- tetragonal intermetallic MgTaPd6 (P4/mmm): DFT-r2SCAN incompressibility 180 GPa
- Nb10Ge6C (P-31m): DFT-r2SCAN incompressibility 197 GPa
- hexagonal Ca3AuSn3Ge2 (calcium gold tin germanide) (P-62m): DFT-r2SCAN incompressibility 56 GPa
- cubic platinum(II,IV) oxide (Pm-3n): DFT-r2SCAN incompressibility 240 GPa
- tetragonal intermetallic SrMg8Al4 (I4/mmm): DFT-r2SCAN incompressibility 47 GPa
- tetragonal intermetallic VCo2Pt (P4/mmm): DFT-r2SCAN incompressibility 195 GPa
- orthorhombic SrLaCuS3 (strontium lanthanum copper sulfide) (Pnma): DFT-r2SCAN incompressibility 68 GPa
- Y3RhPd2 (Cmmm): DFT-r2SCAN incompressibility 102 GPa
- Sr2(SO3)(SO4) (Cm): DFT-r2SCAN incompressibility 38 GPa
- orthorhombic BeGeAsP (I212121): DFT-r2SCAN incompressibility 84 GPa
- tetragonal intermetallic Hf5FeRu4 (P4/mmm): DFT-r2SCAN incompressibility 199 GPa
- tetragonal BaCa2Ti2H14 (barium calcium titanium hydride) (I4/mmm): DFT-r2SCAN incompressibility 59 GPa
- rhombohedral SrRh12B6 (strontium rhodium boride) (R-3m): DFT-r2SCAN incompressibility 223 GPa
- HfTiN (P3m1): DFT-r2SCAN incompressibility 174 GPa
- tetragonal intermetallic Mg4Pt3Au (P4/mmm): DFT-r2SCAN incompressibility 123 GPa
- Rh4Zn3Ga (P4/mmm): DFT-r2SCAN incompressibility 202 GPa
- orthorhombic intermetallic SrRhAg (Imma): DFT-r2SCAN incompressibility 84 GPa
- tetragonal intermetallic TaRuRhGa (I-4m2): DFT-r2SCAN incompressibility 250 GPa
- hexagonal intermetallic Y3Rh2AuIn3 (P-62m): DFT-r2SCAN incompressibility 101 GPa
- Rb2K2RuO4 (C2/m): DFT-r2SCAN incompressibility 35 GPa
- Ag2GaBS4 (I-4): DFT-r2SCAN incompressibility 81 GPa
- hexagonal tin(II) telluride (P63/mmc): r2SCAN+rVV10 incompressibility 43 GPa [expt.: SnTe (cubic, Fm-3m): bulk modulus = 44.7 GPa (single crystal, 150 K, from single-crystal elastic constants)]
- Li2ZnGe (P63/mmc): DFT-r2SCAN incompressibility 47 GPa
- SrCaPd4In2 (P-6m2): DFT-r2SCAN incompressibility 55 GPa
- orthorhombic intermetallic La3Mg2Au3Al (Amm2): DFT-r2SCAN incompressibility 67 GPa
- tetragonal intermetallic MgHf2Pd9 (P4/mmm): DFT-r2SCAN incompressibility 170 GPa
- tetragonal intermetallic Ca2In8Al (P4/mmm): DFT-r2SCAN incompressibility 44 GPa
- monoclinic C4H12Cu2F4N2O4 (C2/c): r2SCAN+rVV10 incompressibility 21 GPa
- monoclinic intermetallic V2Pd4Pt3 (C2/m): DFT-r2SCAN incompressibility 208 GPa
- orthorhombic C7H7CuINO (P212121): r2SCAN+rVV10 incompressibility 12 GPa
- monoclinic intermetallic MnPd10 (C2/m): DFT-r2SCAN incompressibility 176 GPa
- monoclinic Ag2Sn3Te4 (silver tin telluride) (C2/m): r2SCAN+rVV10 incompressibility 37 GPa